Calculated properties

| Compound | Space group | Functional | Result |
|---|---|---|---|
| ordered Zr₀.₅Ti₀.₅S₂ | C2/m | r²SCAN+rVV10 | square root of the per-axis mean-square displacement (MSD) of Zr at 0 K 0.043 Å; square root of the per-axis mean-square displacement (MSD) of Ti at 0 K 0.055 Å; square root of the per-axis mean-square displacement (MSD) of S at 0 K 0.050 Å |
| Sr2Cu2S3 | C2/m | r2SCAN | square root of the per-axis mean-square displacement (MSD) of Sr at 0 K 0.043 Å; square root of the per-axis mean-square displacement (MSD) of Cu at 0 K 0.053 Å; square root of the per-axis mean-square displacement (MSD) of S at 0 K 0.053 Å |
| Cu2MgGeSe4 | I-42m | r2SCAN | square root of the per-axis mean-square displacement (MSD) of Cu at 0 K 0.054 Å; square root of the per-axis mean-square displacement (MSD) of Mg at 0 K 0.062 Å; square root of the per-axis mean-square displacement (MSD) of Ge at 0 K 0.042 Å; square root of the per-axis mean-square displacement (MSD) of Se at 0 K 0.044 Å |
| Ga1 Mg1 S4 Y1 | Imma | r2SCAN | square root of the per-axis mean-square displacement (MSD) of Y at 0 K 0.041 Å; square root of the per-axis mean-square displacement (MSD) of Mg at 0 K 0.062 Å; square root of the per-axis mean-square displacement (MSD) of Ga at 0 K 0.043 Å; square root of the per-axis mean-square displacement (MSD) of S at 0 K 0.052 Å |
| Na1 Nd1 S2 | R-3m | r2SCAN | square root of the per-axis mean-square displacement (MSD) of Na at 0 K 0.074 Å; square root of the per-axis mean-square displacement (MSD) of Nd at 0 K 0.036 Å; square root of the per-axis mean-square displacement (MSD) of S at 0 K 0.053 Å |
| Ba1 Ca1 O8 Se2 | R-3 | r2SCAN | square root of the per-axis mean-square displacement (MSD) of Ba at 0 K 0.042 Å; square root of the per-axis mean-square displacement (MSD) of Ca at 0 K 0.051 Å; square root of the per-axis mean-square displacement (MSD) of Se at 0 K 0.039 Å; square root of the per-axis mean-square displacement (MSD) of O at 0 K 0.067 Å |
| B1 Ni1 | Pnma | r2SCAN | square root of the per-axis mean-square displacement (MSD) of Ni at 0 K 0.039 Å; square root of the per-axis mean-square displacement (MSD) of B at 0 K 0.056 Å |
| Rb2WBr6 | C2/m | r²SCAN+U+rVV10 | square root of the per-axis mean-square displacement (MSD) of Rb at 0 K 0.062 Å; square root of the per-axis mean-square displacement (MSD) of W at 0 K 0.037 Å; square root of the per-axis mean-square displacement (MSD) of Br at 0 K 0.056 Å |
| Al7 Au3 Er1 | R-3c | r2SCAN | square root of the per-axis mean-square displacement (MSD) of Er at 0 K 0.034 Å; square root of the per-axis mean-square displacement (MSD) of Au at 0 K 0.031 Å; square root of the per-axis mean-square displacement (MSD) of Al at 0 K 0.052 Å |
| NaP4N7 | C2/c | r2SCAN | square root of the per-axis mean-square displacement (MSD) of Na at 0 K 0.067 Å; square root of the per-axis mean-square displacement (MSD) of P at 0 K 0.037 Å; square root of the per-axis mean-square displacement (MSD) of N at 0 K 0.052 Å |
| Al5 O12 Sc3 | Ia-3d | r2SCAN | square root of the per-axis mean-square displacement (MSD) of Sc at 0 K 0.043 Å; square root of the per-axis mean-square displacement (MSD) of Al at 0 K 0.041 Å; square root of the per-axis mean-square displacement (MSD) of O at 0 K 0.052 Å |
| Al8 Fe4 Y1 | I4/mmm | r2SCAN | square root of the per-axis mean-square displacement (MSD) of Y at 0 K 0.037 Å; square root of the per-axis mean-square displacement (MSD) of Fe at 0 K 0.039 Å; square root of the per-axis mean-square displacement (MSD) of Al at 0 K 0.050 Å |
| CdZnSeS | P3m1 | r2SCAN | square root of the per-axis mean-square displacement (MSD) of Cd at 0 K 0.046 Å; square root of the per-axis mean-square displacement (MSD) of Zn at 0 K 0.049 Å; square root of the per-axis mean-square displacement (MSD) of Se at 0 K 0.043 Å; square root of the per-axis mean-square displacement (MSD) of S at 0 K 0.052 Å |
| Bi4 O12 Ti3 | Cc | r2SCAN | square root of the per-axis mean-square displacement (MSD) of Bi at 0 K 0.034 Å; square root of the per-axis mean-square displacement (MSD) of Ti at 0 K 0.039 Å; square root of the per-axis mean-square displacement (MSD) of O at 0 K 0.060 Å |
| Ba1 Co1 O1 S1 | Cmcm | r2SCAN | square root of the per-axis mean-square displacement (MSD) of Ba at 0 K 0.038 Å; square root of the per-axis mean-square displacement (MSD) of Co at 0 K 0.043 Å; square root of the per-axis mean-square displacement (MSD) of O at 0 K 0.067 Å; square root of the per-axis mean-square displacement (MSD) of S at 0 K 0.052 Å |
| Ca2 Cu1 F8 Sr1 | P-1 | r2SCAN | square root of the per-axis mean-square displacement (MSD) of Sr at 0 K 0.040 Å; square root of the per-axis mean-square displacement (MSD) of Ca at 0 K 0.049 Å; square root of the per-axis mean-square displacement (MSD) of Cu at 0 K 0.047 Å; square root of the per-axis mean-square displacement (MSD) of F at 0 K 0.065 Å |